DFT results

r2SCAN predicts that Mg2Pt5Ge (Pbam) has a states at the Fermi level of 0.12 per eV per atom. r2SCAN+U gives BaYMn2O5 (No. 123) a states at the Fermi level of 0.083 per eV per atom. r2SCAN+rVV10 predicts that La4P2SeBr (P2/m) has a states at the Fermi level of 0.43 per eV per atom. r2SCAN predicts that CoSbTe (No. 10) has a states at the Fermi level of 0.22 per eV per atom. r2SCAN gives Y6Ni13Al4 (No. 229) a states at the Fermi level of 0.35 per eV per atom. r2SCAN predicts that LaNi2Pt (No. 166) has a states at the Fermi level of 0.73 per eV per atom. r2SCAN gives Ba2Au3Ga4Al (No. 115) a states at the Fermi level of 0.47 per eV per atom. r2SCAN gives Sc3Mg2In (No. 164) a states at the Fermi level of 0.78 per eV per atom. r2SCAN+rVV10 gives SrBiSb2 (No. 123) a states at the Fermi level of 0.49 per eV per atom. r2SCAN predicts that La4Si7 (C2/m) has a states at the Fermi level of 0.46 per eV per atom. r2SCAN predicts that LaNiPdSn2 (No. 129) has a states at the Fermi level of 0.56 per eV per atom. r2SCAN gives Ti6PdGe2 (No. 189) a states at the Fermi level of 0.55 per eV per atom.